Crystal	Symmetry	Case	Theory	Result
Ba4 S8 Si1 Sn1	Pm	-	PBEsol	min. optical phonon freq. at Γ (imag. as negative) 37.44 cm^-1; mean high-frequency relative permittivity 5.217; long-wavelength index of refraction (isotropic average) 2.284
epsilon-Ag$_{3}$Sn	-	ε$_{biax}$ = -1% in the (001) plane	PBEsol	min. optical phonon freq. at Γ (imag. as negative) 61.17 cm^-1
O5 Pd3 Sr2	Cmmm	-	PET-OMat-S (machine-learned potential)	min. optical phonon freq. at Γ (imag. as negative) -154.4 cm^-1
TiSi3C4	Pmm2	+1% biaxial strain in the (001) plane, other dimensions held	PBEsol	min. optical phonon freq. at Γ (imag. as negative) 193.8 cm^-1; mean high-frequency relative permittivity 10.31; long-wavelength index of refraction (isotropic average) 3.210
Ga4 N1 P2 Sb1	P-4m2	-	PBEsol	min. optical phonon freq. at Γ (imag. as negative) 48.84 cm^-1
Au1 Ca1 Mn1 Si2	I-4m2	-	PBEsol	min. optical phonon freq. at Γ (imag. as negative) 107.0 cm^-1
Cs1 O2 Sc1	P4/nmm	-	vdW-DF-cx	min. optical phonon freq. at Γ (imag. as negative) 64.13 cm^-1
Al4 Ga1 Ni1	P4/mmm	-	PBEsol	min. optical phonon freq. at Γ (imag. as negative) 146.8 cm^-1